First-principles data

As2Se3 (P-3m1, No. 164)
functional: LDA
B_0: 46 GPa
experimental value: As2Se3 (amorphous): bulk modulus = 14.038 GPa (298 K, isothermal, ultrasonic interferometry)

Cd2ZnSe3 (P3m1), on the lattice of Cd2ZnS3
functional: Stillinger-Weber (force field)
B_0: 84 GPa